formula  case  method  remark  minimum segregation energy over all sites, relative to the most stable bulk Ru site (negative if bound) [eV]
Si impurity at the hcp Ru (20-21)[1-210] symmetric tilt GB  boundary loaded with 1.39 solute atoms per nm²  GGA-PBEsol  the same calculation in r2SCAN missed its lab check  -0.68